Computed values

Formula & Symmetry & Functional & EFG Vzz (Ru) [×10²¹ V/m²] & (Vxx − Vyy)/Vzz at the Ru site & Modulus of the ruthenium nuclear quadrupole coupling e²Qq/h [MHz] & Highest pure quadrupole resonance frequency of ruthenium [MHz] & EFG Vzz (S) [×10²¹ V/m²] & (Vxx − Vyy)/Vzz at the S site \\
\hline
AuRuS2O8 & P-1, triclinic & r2SCAN & -16.1 & 0.58 & 179 & 50.7 & -0.98 & 0.47 \\